According to OFR2, tetragonal Au4 Nb1 [I4/m, #87] has a density of states within about 0.2 eV of the Fermi energy of 0.891 states/eV per atom. At the DFT-PBEsol level, monoclinic C1 Cr1 Mo1 Si2 Y2 [Cm, #8] shows a density of states within about 0.2 eV of the Fermi energy of 0.341 states/eV per atom, an isotropic shear modulus μ (Hill approximation) of 80.60 GPa, a Hill-averaged Young's modulus of 204.2 GPa, an isotropic Poisson ratio (VRH) of 0.267, a polycrystalline longitudinal elastic wave velocity v_l of 6.654 km/s and a polycrystalline shear wave velocity of 3.751 km/s. According to r2SCAN+SOC, a (101)-oriented surface of tetragonal Ca5 Ga1 Zn4 [P4/mmm, #123] (14.2 Å film) has a density of states within about 0.2 eV of the Fermi energy of 0.632 states/eV per atom. According to DFT-HSE06, Ru2CoNi2Al5 [P4mm] has a density of states within about 0.2 eV of the Fermi energy of 0.232 states/eV per atom. According to DFT-PBEsol, a (10-10)-cut slab of In2 Rh2 Sn1 (about 8 Å thick (on the ordered crystal's own axes), with Pb for the outermost In) has a density of states within about 0.2 eV of the Fermi energy of 0.528 states/eV per atom. At the r2SCAN+SOC level, a (11-20)-oriented surface of trigonal La1 Pd2 Sb2 Zr1 [P-3m1, #164] (9.1 Å film) shows a density of states within about 0.2 eV of the Fermi energy of 0.679 states/eV per atom. According to DFT (LDA), a (110)-oriented surface of cubic Cu1 Hf1 In1 Pt1 [F-43m, #216] (9.1 Å film) (remark: doubtful) has a density of states within about 0.2 eV of the Fermi energy of 0.571 states/eV per atom. At the vdW-DF-C09 level, Mo2ReS5Te [Cm] shows a density of states within about 0.2 eV of the Fermi energy of 0.399 states/eV per atom.